* hexagonal sodium strontium antimonide (NaSrSb) [P6_3/mmc, #194]: r²SCAN calculated band gap 0.64 eV
* AgI [P63/mmc]: HSE06 calculated band gap 2.01 eV; vs observed: AgI (phase not stated): band gap 2.8 eV (298 K)
* orthorhombic potassium aluminum fluoride (KAlF4) [Ima2, #46]: HSE06 calculated band gap 9.37 eV
* α-LiAlO2: HSE06 calculated band gap 8.53 eV
* orthorhombic HfSBr2 [Immm, #71]: r²SCAN+rVV10 calculated band gap 0.96 eV
* monoclinic rubidium zinc titanium oxide (Rb2ZnTiO4) [P2_1, #4]: HSE06 calculated band gap 5.39 eV
* cubic potassium tantalum oxide (KTaO3) [Pm-3m, #221]: HSE06 calculated band gap 3.58 eV; vs observed: band gap 3.5 eV (perovskite, approximate)
* tetragonal Li2HgGeSe4 [I-42m, #121]: HSE06 calculated band gap 1.91 eV; vs observed: Li2HgGeSe4 (orthorhombic, Pmn21): band gap 2.27 eV